{"compound": "diamond cubic elemental silicon", "space_group": "Fd-3m", "system": "Sn(Si)-N(i) pair, net magnetization 0 μB (q = +1), 1 μB (q = 0)", "method": "DD-r2SCAN", "(+/0) donor level above the valence band [eV]": 0.56, "(+/0) donor level below the conduction band [eV]": 0.59}
{"compound": "baddeleyite-type hafnium dioxide", "system": "Mo(i)", "method": "r2SCAN with HSE06 band edges", "remark": "a lower state may be missing; less sure for a partly filled d or f shell; the host's gap may be too narrow", "(−/2−) double acceptor level above the valence band [eV]": 5.23, "(−/2−) double acceptor level below the conduction band [eV]": 0.45}
{"compound": "monoclinic Al7BN8", "space_group": "Cm", "system": "W(i), atomically ordered alloy", "method": "DD-RSH-CAM", "remark": "a lower state may be missing; spin-orbit coupling matters here, and is left out; less sure for a partly filled d or f shell; the carriers may be the host's own; a charge may not be stable; this method missed its lab check", "(2−/3−) triple acceptor level above the valence band [eV]": 5.52, "(2−/3−) triple acceptor level below the conduction band [eV]": 0.37}
{"compound": "wurtzite zinc monoxide", "space_group": "P63mc", "system": "Se(O), lowest formation energy configuration for each q", "method": "HSEsol", "remark": "not checked against measurements", "(2+/+) double donor level above the valence band [eV]": 0.30, "pressure coefficient of ε(+2/+1) − E_V [meV/GPa]": -29, "∂(E_CBM − ε(+2/+1))/∂P [meV/GPa]": 44}
{"compound": "BN", "space_group": "F-43m", "system": "C on B's site next to O on N's site, in its lowest form at each charge", "method": "DFT-r2SCAN", "remark": "not checked against measurements", "(+/0) donor level above the valence band [eV]": 3.67, "pressure coefficient of ε(+1/0) − E_V [meV/GPa]": 2, "∂(E_CBM − ε(+1/0))/∂P [meV/GPa]": 1}
{"compound": "cubic InAl3P4", "space_group": "P-43m", "system": "Na(Al), atomically ordered alloy", "method": "DD-RSH-CAM", "remark": "a charge may not be stable", "(4+/+) transition level above the valence band [eV]": 0.19, "(4+/+) transition level below the conduction band [eV]": 2.36}
{"compound": "wurtzite aluminium nitride", "space_group": "P63mc", "system": "B(Al)-Sc(Al) pair, lowest formation energy configuration for each q", "method": "DD-r2SCAN", "remark": "not checked against measurements", "(0/−) acceptor level above the valence band [eV]": 6.08, "pressure coefficient of ε(0/-1) − E_V [meV/GPa]": 12, "∂(E_CBM − ε(0/-1))/∂P [meV/GPa]": 31}
{"compound": "rhombohedral IGZO", "space_group": "R3m", "system": "Cd(Ga)", "method": "DFT-HSE06", "remark": "the carriers may be the host's own; a charge may not be stable; the host's gap may be too narrow; not checked against measurements", "(+/0) donor level above the valence band [eV]": 0.32, "(+/0) donor level below the conduction band [eV]": 2.74}
{"compound": "beta-gallia", "space_group": "C2/m", "system": "As(Ga), Ga sublattice position coordinated by 4 O atoms, mean separation 1.84 Å, total spin magnetization 0 μB (charge state +2), 1 μB (charge state +1)", "method": "DFT-r2SCAN", "remark": "one charge is never the lowest (negative U); this method missed its lab check", "(2+/+) double donor level above the valence band [eV]": 2.56, "(2+/+) double donor level below the conduction band [eV]": 0.46}
{"compound": "luzonite Ga3AlAs4", "space_group": "P-43m", "system": "interstitial Si, an ordered alloy", "method": "r2SCAN with HSE06 band edges", "remark": "a lower state may be missing", "(2+/0) transition level above the valence band [eV]": 0.85, "(2+/0) transition level below the conduction band [eV]": 0.82}
{"compound": "tetragonal hafnium(IV) silicate", "space_group": "I41/amd", "system": "Si(Hf), net magnetization 1 μB (q = +1), 0 μB (q = 0)", "method": "DD-r2SCAN", "remark": "the same atoms are lower as another defect", "(+/0) donor level above the valence band [eV]": 1.39, "(+/0) donor level below the conduction band [eV]": 7.19}
{"compound": "cubic Ga3AlP4", "space_group": "P-43m", "system": "Na(Al), atomically ordered alloy", "method": "DD-RSH-CAM", "(0/−) acceptor level above the valence band [eV]": 0.57, "(0/−) acceptor level below the conduction band [eV]": 1.80, "(−/2−) double acceptor level above the valence band [eV]": 0.91, "(−/2−) double acceptor level below the conduction band [eV]": 1.47}
{"compound": "rutile titanium(IV) oxide", "space_group": "P42/mnm", "system": "Vac(O), net magnetization 0 μB (q = +2), 1 μB (q = +1)", "method": "HISS", "remark": "depends on the cell's size; this method missed its lab check", "(2+/+) double donor level above the valence band [eV]": 3.34, "(2+/+) double donor level below the conduction band [eV]": 0.81}
{"compound": "4H-carborundum", "system": "sulfur atom occupying a carbon lattice site adjacent to a vanadium atom occupying a silicon lattice site, lowest formation energy configuration for each q", "method": "DD-r2SCAN", "remark": "not checked against measurements", "(+/0) donor level above the valence band [eV]": 2.99, "pressure coefficient of ε(+1/0) − E_V [meV/GPa]": 9, "∂(E_CBM − ε(+1/0))/∂P [meV/GPa]": -6}
{"compound": "zinc-blende InSb", "space_group": "F-43m", "system": "Nb on In's site", "method": "r2SCAN+rVV10 with HSE06 band edges", "remark": "an unsure finite-size correction; spin-orbit coupling matters here, and is left out; less sure for a partly filled d or f shell; a lower state may be missing; a charge may not be stable; this method missed its lab check", "(+/0) donor level above the valence band [eV]": 0.03, "(+/0) donor level below the conduction band [eV]": 0.33}
{"compound": "ferroelectric strontium bismuth tantalum oxide", "system": "Ir(Ta)", "method": "r2SCAN with HSE06 band edges", "remark": "spin-orbit coupling matters here, and is left out; a charge may not be stable; less sure for a partly filled d or f shell; the carriers may be the host's own; the host's gap is unsure", "(4+/3+) transition level above the valence band [eV]": 0.41, "(4+/3+) transition level below the conduction band [eV]": 3.35}
{"compound": "zinc-blende BAs", "system": "Cu on B's site, net spin 2 μB at charge 0 and 1 μB at charge -1", "method": "DFT-r2SCAN", "remark": "the spin is unsure; this method missed its lab check", "(0/−) acceptor level above the valence band [eV]": 0.32, "(0/−) acceptor level below the conduction band [eV]": 1.05}
{"compound": "hafnium zirconate", "space_group": "P-1", "system": "Y(Hf), atomically ordered alloy", "method": "DFT-HSE06", "remark": "the host's gap may be too narrow; not checked against measurements", "(+/−) transition level above the valence band [eV]": 0.85, "(+/−) transition level below the conduction band [eV]": 4.60}
{"compound": "cubic yttrium(III) oxide", "space_group": "Ia-3", "system": "Bi(Y), Y sublattice position coordinated by 6 O atoms, mean separation 2.28 Å, total spin magnetization 0 μB (charge state +2), 1 μB (charge state +1)", "method": "HISS", "remark": "one charge is never the lowest (negative U); this method missed its lab check", "(2+/+) double donor level above the valence band [eV]": 2.59, "(2+/+) double donor level below the conduction band [eV]": 3.83}
{"compound": "zinc-blende cadmium(II) telluride", "space_group": "F-43m", "system": "C(Cd)", "method": "DFT-HSE06", "remark": "spin-orbit coupling matters here, and is left out; a charge may not be stable", "(2+/+) double donor level above the valence band [eV]": 0.45, "(2+/+) double donor level below the conduction band [eV]": 1.13, "(+/0) donor level above the valence band [eV]": 0.66, "(+/0) donor level below the conduction band [eV]": 0.91}
{"compound": "fluorite CeO₂", "system": "Cu-on-Ce substitution", "method": "DD-RSH-CAM", "remark": "less sure for a partly filled d or f shell; r2SCAN misplaces the host's 4f levels; a lower state may be missing; this method missed its lab check", "(+/2−) transition level above the valence band [eV]": 2.06, "(+/2−) transition level below the conduction band [eV]": 3.08, "(2−/3−) triple acceptor level above the valence band [eV]": 4.77, "(2−/3−) triple acceptor level below the conduction band [eV]": 0.37}
{"compound": "InAlP2", "space_group": "P-4m2", "system": "Ir on Al's site", "method": "r2SCAN with HSE06 band edges", "remark": "spin-orbit coupling matters here, and is left out; less sure for a partly filled d or f shell; a charge may not be stable; a lower state may be missing", "(2+/+) double donor level above the valence band [eV]": 0.28, "(2+/+) double donor level below the conduction band [eV]": 1.99}
{"compound": "zinc-blende gallium monoarsenide", "space_group": "F-43m", "system": "Pt(i), net magnetization 1 μB (q = +1), 0 μB (q = 0)", "method": "DD-r2SCAN", "(+/0) donor level above the valence band [eV]": 0.26, "(+/0) donor level below the conduction band [eV]": 1.09}
{"compound": "Mg3CdTe4", "space_group": "P-43m", "system": "As on Mg's site, an ordered alloy", "method": "r2SCAN+rVV10 with HSE06 band edges", "remark": "spin-orbit coupling matters here, and is left out; a charge may not be stable; the host's gap may be too narrow", "(−/2−) double acceptor level above the valence band [eV]": 2.69, "(−/2−) double acceptor level below the conduction band [eV]": 0.06}